Simulation summary

Formula & Symmetry & Case & measured & Theory & Remark & Result \\
\hline
Ag3Cu3Sn2 & Pmm2 & under -0.75% of biaxial strain in the (100) plane (on the ordered crystal's own axes) & - & LDA & - & D(E) averaged from about 0.4 eV below to about 0.4 eV above E$_F$ 0.257 states/eV per atom \\
Sn$_2$Ge$_2$SeTe$_3$ & Pm & two-dimensional (2D) nanosheet, 1 monolayer & - & rev-vdW-DF2 & doubtful & ionization potential (IP) 4.1 eV \\
Pd4Al3Ge & R3 & Sn substituting for Ge, 1 in 4 & - & PBEsol & - & length of lattice vector a 6.921 Å; unit-cell parameter c 8.468 Å; ⟨d$_{NN}$⟩ (dopant site, 7-fold coordination) 2.687 Å; ΔV/V (per-atom volumes) 1.386 % \\
W$_3$SeS$_5$ & - & two-dimensional (2D) nanosheet & - & PBEsol & - & ΔE$_f$ -0.9 eV/atom \\
WHfTiVO$_8$ & P2 & - & - & SevenNet-l3i5 (machine-learned potential) & - & highest Γ-point phonon frequency of the simulation cell 799.8 1/cm \\
NaMgF$_3$ & Pnma & neutral interstitial O atom (O$_\text{i}$), 40-atom supercell, elemental reference states & - & PBEsol & - & formation energy 3.1 eV \\
GaAl3O6 & R-3 & neutral Al vacancy (site 1 of 2), 40-atom cell & - & PBE & - & average outward relaxation of the first-neighbor shell around the defect 0.121 Å; maximum host-atom displacement Δr$_{max}$ 0.315 Å \\
CsI(001) surface & Fm$\bar{3}$m & film thickness 7.6 Å & - & PBEsol & - & mean nearest-neighbour (NN) spacing 3.758 Å; slab thickness between the outermost nuclei 3.799 Å; minimum interatomic distance 3.758 Å \\
In$_4$Sb$_3$As & P$\bar{4}$3m & neutral As vacancy defect (VAs), 32-atom supercell, elemental reference states & - & LDA & doubtful: it includes the strain energy of another functional's geometry & formation energy 2.8 eV \\
PdNiGeSi & Pmn21 & (100) surface, 6.8 Å film & - & PBE & - & WF 4.5 eV \\
InAl$_2$Sb$_3$(11$\bar{2}$0) surface & P3m1 & film thickness 9.0 Å & - & LDA & - & ionization potential (IP) 4.9 eV \\
In$_2$AlP$_2$As(11$\bar{2}$0) surface & P3m1 & film thickness 6.1 Å & - & HSEsol & - & calculated lowest direct bandgap 1.259 eV \\
CuAgBr$_2$(11$\bar{2}$0) surface & R3m & film thickness 8.1 Å & - & RPBE & - & calculated lowest direct bandgap 1.239 eV \\
HfTiSi$_2$(010) surface & P2$_1$/m & film thickness 5.5 Å & - & PBE & - & WF 4.0 eV \\
GeBi$_2$Te$_4$ & R$\bar{3}$m & - & formation enthalpy -114 kJ/mol, or -0.169 eV/atom & LDA & - & ΔE$_f$ -0.2 eV/atom \\
rock-salt LaAs & Fm-3m & Sn substituting for As, 25% Sn & - & PBE & doubtful & D(E) averaged from about 0.4 eV below to about 0.4 eV above E$_F$ 0.442 states/eV per atom \\
MgH$_2$WO$_5$ & P$\bar{1}$ & - & - & PBE0@PBE & - & calculated band-gap energy 7.2 eV \\
Mg$_4$H$_2$O$_5$ & P$\bar{3}$m1 & two-dimensional (2D) nanosheet, 2L & - & SevenNet-0+D3(BJ) (machine-learned potential) & - & cleaving energy 0.6 J/m^2 \\
CuIrAl & Pmmm & neutral Al vacancy defect (VAl), 24-atom host supercell & - & PBEsol & - & average outward relaxation of the first-neighbor shell around the defect -0.031 Å; maximum host-atom displacement Δr$_{max}$ 0.081 Å \\
HfTeS2 & - & Cl substituting for Te in a sheet, 25% Cl & - & LDA & doubtful & WF 5.4 eV \\
Ge$_3$N$_4$ & I$\bar{4}$3d & C substitutional on N (CN), 3.12% C doping & - & LDA & - & cell spin magnetic moment 1 μB; highest spin moment of any atom 0.229 μB \\
Al$_6$AsP$_5$ & P31m & - & - & GFN1-xTB (tight binding) & - & V/N 21 A^3/atom \\
Hf$_2$Zr$_2$CN$_3$ & R$\bar{3}$m & - & - & r2SCAN+rVV10 & - & D(E) averaged from about 0.4 eV below to about 0.4 eV above E$_F$ 0.276 states/eV per atom \\
Mo3TlSe3 & P63/m & In substituting for Tl, 1 in 4 & - & PET-OMAD-S (machine-learned potential) & - & ΔE$_{sub}$ 0.3 eV \\
Cs2O & R-3m & (11-20) surface, 10.7 Å film & Cs2O (R-3m): electron affinity 0.6 eV (n-type) & PBE & - & CBM depth below vacuum 1.6 eV \\
SrMnCoAs$_2$ & I$\bar{4}$m2 & Fe substitutional on Mn (FeMn), sublattice concentration 1/5 & - & PBEsol & doubtful & length of lattice vector a 3.891 Å; unit-cell parameter c 11.74 Å; ⟨d$_{NN}$⟩ (dopant site, 4-fold coordination) 2.298 Å; ΔV/V (per-atom volumes) -0.234 % \\
Ga$_2$AlN$_3$ & I$\bar{4}$m2 & neutral Ga vacancy defect (VGa), 30-atom supercell, elemental reference states & - & PBE & doubtful: it includes the strain energy of another functional's geometry & formation energy 7.3 eV \\
AlB$_2$N$_2$P & Cm & neutral P vacancy defect (VP), 36-atom host supercell & - & PBE+D3(BJ) & doubtful & cell spin magnetic moment 0.333 μB; highest spin moment of any atom 0.026 μB \\
Ta$_2$Si & I4/mcm & neutral interstitial H atom (H$_\text{i}$), supercell of 24 atoms, under tantalum-rich conditions & - & PBEsol & - & formation energy -0.1 eV \\
Mo$_2$S$_3$Te & P3m1 & Se substitutional on Te (SeTe), sublattice concentration 1/4 & - & rev-vdW-DF2 & - & ΔE$_{sub}$ -1.0 eV \\
ZB InP(110) surface & - & film thickness 10.5 Å & bulk InP (F-43m): band gap 1.35 eV (300 K) & revTPSS & - & calculated lowest direct bandgap 1.182 eV \\
TaNbC & C2/m & neutral C vacancy, under +1.5% of biaxial strain in the (11-20) plane, 24-atom cell, from the pure elements & - & PET-MAD-S 1.6 (machine-learned potential) & - & formation energy 2.9 eV \\